DFT results

Formula & Space group & Case & Theory & Remark & Result \\
\hline
amorphous InGaZnO$_4$ generated with a cooling rate of 3 K/ps & - & O atom (bonded to 1 Ga and 2 Zn; 3.01 Å from the defect) at interstitial H (charge -1; as a hydroxyl; nearest metals Zn at 2.5 Å, Ga at 2.7 Å, Ga at 2.8 Å, Zn at 2.8 Å and In at 2.9 Å) & r2SCAN meta-GGA & not checked against measurements; a learned potential made the glass; metals trap two of the electrons, and in HSE06 such forms are almost never as stable as charge +1; without the cell's charged background, about 0.2 eV higher per unit of positive charge; with the core hole its sign may differ & initial-state O 1s core-level shift (CLS) from the mean O binding energy in the defect-free film -0.36 eV; defect-induced initial-state shift in the O 1s binding energy of the same atom -0.06 eV \\
an adlayer of C2H5 on Pt(111) & - & 1.29 nm² cell & rev-vdW-DF2 & - & work function Φ at 0.8 nm⁻² 5.54 eV; adsorbate Bader charge, averaged over the adlayer, at 0.8 adsorbates/nm² 0.06 e; work function Φ at 3.1 nm⁻² 4.78 eV; adsorbate Bader charge, averaged over the adlayer, at 3.1 adsorbates/nm² 0.01 e; work function Φ at 3.9 nm⁻² 4.64 eV; adsorbate Bader charge, averaged over the adlayer, at 3.9 adsorbates/nm² 0.00 e \\
gaseous SiMe3(OH) & - & name: hydroxytrimethylsilane & r²SCAN-D4//ωB97X-D3(BJ) & not checked against measurements & vertical ionisation energy (VIE) 9.73 eV; IP_ad 9.07 eV \\
SiH$_3$ adsorbed on the Si-terminated TiSi(210) surface (b < c < a) & - & - & optB88-vdW//rev-vdW-DF2 & the same calculation in rev-vdW-DF2 missed its lab check & formation energy relative to SiH$_4$(g) and H$_2$(g) -0.84 eV \\
MoO$_2$Cl$_2$* dissociation to MoOCl$_2$* + O* on H/Mo(321) with 10.8 H atoms/nm² & - & 1.11 nm² cell & harmonic transition-state theory on rev-vdW-DF2 & this method missed its lab check on clean surfaces' barriers; a pose with a barely broken bond is lower; an adsorbed state may be short-lived; it may split as it lands; the layer rearranges into a higher form than its reference, and a lower one may exist; may be too fast, as any rise to the separated fragments isn't counted & log10 of the forward rate constant in s⁻¹ at 200 °C 8.4; log10 of the forward rate constant in s⁻¹ at 300 °C 9.3; log10 of the forward rate constant in s⁻¹ at 400 °C 9.9 \\
polar Pca2₁ phase of ZrO$_2$ with 6.25 cat.% Sc and 3.12 cat.% Mo & - & stress-free, one quasi-random Zr29Sc2MoO64 cell & DFT (PBEsol) & not checked against measurements & calculated E$_{gap}$ (counting any defect levels) 1.96 eV \\
amorphous HfO2 with 6.7 OH per nm² & - & reaction [C2H3O2]* + Hf(MeCp)2Me2 → Me* + [C2H3O2]Hf(MeCp)2Me* (Hf(MeCp)2Me2 = dimethylbis(methylcyclopentadienyl)hafnium) at a full inhibitor layer of acetic acid (bound by AcOH + OH* → C2H3O2* + H2O; 6.7 per nm²), 1.19 nm² cell, gas at 10 Pa & transition-state theory on ωB97M-V//r²SCAN+rVV10 & not checked against measurements; from a constrained structure, not a true saddle; one patch of a glass that a learned potential made; other bonds change too; the product can fall back, so it assumes a further step that takes 1 s; with estimated vibrations & log10 of the net rate per site in s⁻¹ at 150 °C, for this reaction in the absence of competing ones -25.3; log10 of the net rate per site in s⁻¹ at 250 °C, for this reaction in the absence of competing ones -23.6; log10 of the net rate per site in s⁻¹ at 350 °C, for this reaction in the absence of competing ones -22.4 \\
nitrogen-on-oxygen substitutional defect in amorphous indium-gallium-zinc oxide (In:Ga:Zn molar ratio of 2:1:3) & - & at an O site originally bonded to Ga at 1.86 Å, Zn at 1.99 Å, Zn at 2.07 Å, In at 2.24 Å & DD-PBE0 & a learned potential made the glass; not checked against measurements, and a related check on crystals missed; a single hole may be bound too weakly; one site in one model & U_eff -0.59 eV \\
H$_2$_i molecule in a-In-Ga-Zn-O at an In:Ga:Zn atomic ratio of 10:1:1 & - & mean over sites beside voids & r²SCAN + transition-state theory & a learned potential made the glass; not checked against measurements & log10 of the lowest-barrier reaction rate (per second) from H$_2$ to metal-bound H and hydroxyl at 100 °C in charge state 0 7.7; log10 of the lowest-barrier reaction rate (per second) from H$_2$ to metal-bound H and hydroxyl at 250 °C in charge state 0 8.9; log10 of the lowest-barrier reaction rate (per second) from H$_2$ to metal-bound H and hydroxyl at 400 °C in charge state 0 9.6 \\
cobalt monosilicide (CoSi) & P2$_1$3 & Rh$_\text{Si}$ & r²SCAN + defect scattering theory & not checked against measurements; only the initial slope, as a whole at.% may add far less; may not be converged with the cell's size; it's magnetic in only some functionals & dilute-limit defect resistivity per at.% 1120 μΩ cm per at.% \\
oxidation of the Si–Ge bond in the SiGe cluster model SiH(SiH$_3$)$_2$-GeH$_3$ by H$_2$O$_2$ in aqueous solution & - & 3 further explicit waters, etchant at 1 mol/L, multistep oxidation & LC-ωPBE-D3(BJ)/SMD//B3LYP-D4 & this method missed its lab check; ωB97M-V's barriers for Ge and SiGe are far above those from measured etch rates & ΔG‡ at 25 °C (maximum rise in G from the reactants or any prior minimum) 155.3 kJ mol⁻¹; base-10 logarithm of the per-bond Eyring rate in s⁻¹ at 25 °C and an etchant concentration of 1 mol L⁻¹ -14.4 \\
octafluorocyclobutane adsorbed on β-Si3N4(0001) with 6.0 OH and 6.0 NH per nm² & - & coverage 0.67 per nm², intact & r²SCAN+rVV10 & not checked against measurements; the surface is metastable, as it has a lower form & E$_{slab}$+ads − E$_{slab}$ − E$_{ads}$,free -0.55 eV \\
a-Al$_2$O$_3$ (7.2 OH/nm²) & - & reaction O-H* + WCl5 → O-WCl4* + HCl at a full inhibitor layer of (dimethylamino)trimethylsilane (bound by SiMe3(NMe2) + H* → SiC3H9* + C2H7N; 2.7 per nm²), less one molecule per cell,, 1.11 nm² cell, gas at 10 Pa & transition-state theory on optB88-vdW//r²SCAN+rVV10 & not checked against measurements; an unconfirmed saddle; one patch of a glass that a learned potential made; the slab has a lower form; with estimated vibrations & Arrhenius activation energy at 400 °C, relative to the adsorbed state 0.16 eV; log10 of the rate constant from the adsorbed state in s⁻¹ at 400 °C 12.7; decadic logarithm of the reverse reaction rate constant, k in s⁻¹, at 400 °C 9.2; base-10 logarithm of the reactive sticking coefficient, 400 °C 0.0 \\
titanium diboride (TiB$_2$) & P6/mmm & vacancy-mediated migration of Cu, on Ti's site, paired with a vacancy of Ti & PBEsol on r²SCAN geometries & not checked against measurements; may not be converged with the cell's size & vacancy–solute binding energy, positive for attraction -0.12 eV \\
Zn in place of one Si atom in the top plane of the Ru/Si-terminated CsCl-type RuSi(110) surface & - & - & rev-vdW-DF2 & this method missed its lab check on pure metals & formation energy of substitutional Zn on the Si site (referenced to the elemental solids) 0.52 eV; energy of the impurity at this site relative to the same kind of site 4.2 Å deep (negative means more stable here) -0.24 eV \\
bare Ru(0001) & - & Br atom (bonded to Ti, and to Ru of the surface; one of 2 alike) of intact adsorbed TiBr4, coverage 0.99 per nm² & RPBE ΔSCF on r²SCAN+rVV10 geometries & its lab check passed, but had no case like this; partly dissociated, with a bond stretched by over 18% & Br 3d5/2 binding energy (referenced to the Fermi level, calibrated to one measured line) 69.14 eV \\
gaseous SiBr(OMe)2 & - & name: bromodimethoxosilicon & ωB97M-V without VV10//ωB97X-D3(BJ) & - & dipole moment 0.73 D \\
the reaction Rh(cod)(Cp)* → Rh(cod)* + (Cp)* on Rh(111) precovered with 10.2 H per nm² & - & 1.57 nm² cell, cod: 1,5-cyclooctadiene & r²SCAN+rVV10//rev-vdW-DF2 & the same calculation in rev-vdW-DF2 missed its lab check on clean surfaces' barriers; the saddle is mainly another motion than the bond's breaking; the slab's lower magnetic state isn't used & E$_a$ from the adsorbed reactant 0.79 eV \\
fragmentation of a free Mn(OAc) molecule into Mn⁺ + OAc⁻ by inelastic electron scattering & - & - & B2GP-PLYP-D3(BJ)//ωB97X-D3(BJ) & not checked against measurements & reaction threshold energy from thermochemistry at 0 K 7.83 eV \\
Sr2Au6Ga3 & R-3c & r2SCAN structure & LAK & - & areal ballistic conductance for transport normal to the (0001) plane 0.236 ×10¹⁵ S/m²; areal ballistic conductance for transport normal to the (10$\bar{1}$0) plane 0.273 ×10¹⁵ S/m²; areal ballistic conductance for transport normal to the (11$\bar{2}$0) plane 0.275 ×10¹⁵ S/m²; areal ballistic conductance for transport normal to the (10$\bar{1}$1) plane 0.274 ×10¹⁵ S/m² \\
a-SiO$_2$ (4.1 OH/nm²) & - & reaction O-H* + MoOCl4 → O-MoOCl3* + HCl at a full inhibitor layer of bis(dimethylamino)dimethylsilane (bound by SiMe2(NMe2)2 + H* → SiC4H12N* + C2H7N; 2.1 per nm²), less one molecule per cell,, 1.45 nm² cell, gas at 10 Pa & transition-state theory on rev-vdW-DF2//r²SCAN+rVV10 & not checked against measurements; one patch of a glass that a learned potential made; the adsorbed precursor is ionized, so this holds only at about one per cell; the reference layer relaxed to a lower form; the slab has a lower form; with estimated vibrations & Arrhenius activation energy at 400 °C, relative to the adsorbed state 0.88 eV; log10 of the rate constant from the adsorbed state in s⁻¹ at 400 °C 6.4 \\
N on O's site in amorphous In-Ga-Zn oxide (In:Ga:Zn = 2:3:1) & - & at an O site originally bonded to Ga at 1.87 Å, Ga at 2.04 Å, In at 2.26 Å, In at 2.41 Å, Fermi level at the conduction band minimum, against ½N2 and ½O2 & DD-PBE0 & a learned potential made the glass; not checked against measurements, and a related check on crystals missed; a single hole may be bound too weakly; one site in one model; may include the glass's own relaxation & E$_f$ (q = 0) 4.77 eV \\
oxygen atom adsorbed on the Al termination of RuAl(100) & - & 1.4 O atoms/nm², most stable site & rev-vdW-DF2 & - & smallest of the three oxygen vibration frequencies in the rigid-lattice approximation 55 cm^-1; middle of the three vibrational frequencies of O (host atoms fixed) 500 cm^-1; highest of the three vibrational frequencies of O (host atoms fixed) 514 cm^-1 \\
free pair of neutral scandium and silver atoms & - & lowest electronic state found & scalar-relativistic r²SCAN & - & ε$_{HOMO}$(R = 2 Å) -3.28 eV; ε$_{HOMO}$(R = 2.2 Å) -3.32 eV; ε$_{HOMO}$(R = 2.4 Å) -3.39 eV \\